Simulation summary

compound; space group; system; functional; remark; result; expt.
InGaScSb3; I4mm; Zr substituting for In, 1 in 5; DFT (LDA); -; density of states within about 0.4 eV of the Fermi level 0.411 states/eV per atom; -
LiLaIn6; P4/mmm; -; DFT-r2SCAN; -; density of states within about 0.4 eV of the Fermi level 0.459 states/eV per atom; -
TaMoS4; P-3m1; -; r2SCAN+rVV10; -; density of states within about 0.4 eV of the Fermi level 0.305 states/eV per atom; -
Ge2Si3C3Sn2; P3m1; Sb-on-Sn substitution (3-fold site), substituted fraction x = 1/6; DFT-r2SCAN; -; density of states within about 0.4 eV of the Fermi level 0.139 states/eV per atom; -
Pt3NiSi4; Pm; -; RPBE; -; density of states within about 0.4 eV of the Fermi level 0.266 states/eV per atom; -
CsCl-type VMn; -; -; DFT-PBEsol; -; density of states within about 0.4 eV of the Fermi level 0.536 states/eV per atom; -
CoFe; P-3m1; at a (0001) biaxial strain of +1.5%; DFT (LDA); "not the ground state; doubtful: the run may have ended in a false, metastable or unconverged electronic or spin state"; "density of states within about 0.4 eV of the Fermi level 1.767 states/eV per atom; largest spin moment on one atom 0.000 μB"; unstrained CoFe (ordered CsCl type, Pm-3m): ordered moment = 3.05 μB (for Fe, approximate)
FeNiAs4; R-3m; Ge-on-As substitution (4-fold site), substituted fraction x = 1/16; DFT-PBE; -; density of states within about 0.4 eV of the Fermi level 0.569 states/eV per atom; -
NbSi3C4; P3m1; Ta-on-Nb substitution, substituted fraction x = 1/4; r2SCAN+rVV10; -; density of states within about 0.4 eV of the Fermi level 0.216 states/eV per atom; -
alpha-yttrium trialuminide; -; neutral Al-on-Y antisite, 24-site supercell; DFT-PBEsol; -; density of states within about 0.4 eV of the Fermi level 0.352 states/eV per atom; -
ordered Si0.5Ge0.125Sn0.375; P2; Sb-on-Sn substitution (next to 2 Si and 2 Sn), substituted fraction x = 1/12; DFT-r2SCAN; doubtful; density of states within about 0.4 eV of the Fermi level 0.134 states/eV per atom; -
molybdenum(IV) telluride; P21/m; Sb-on-Te substitution (site 2 of 4), dopant: Sb, 12.5%; DFT-r2SCAN; -; density of states within about 0.4 eV of the Fermi level 0.329 states/eV per atom; -
Hf3TiC4; Cmmm; -; DFT-PBEsol; -; density of states within about 0.4 eV of the Fermi level 0.153 states/eV per atom; -
TaMoS3Se; P3m1; neutral S-on-Ta antisite, 24-atom cell; DFT-PBE; -; density of states within about 0.4 eV of the Fermi level 0.153 states/eV per atom; -
Si3C2Ge; P21; -; DFT (LDA); -; density of states within about 0.4 eV of the Fermi level 0.126 states/eV per atom; -
cubic palladium diselenide; -; Te-on-Se substitution, substituted fraction x = 1/16; revTPSS; -; density of states within about 0.4 eV of the Fermi level 0.572 states/eV per atom; -